[SG4] ordered Sr0.5Ca0.5N6 (#22): mixing energy relative to SrN6 and CaN6 in the Fddd structure = 1.925 meV atom⁻¹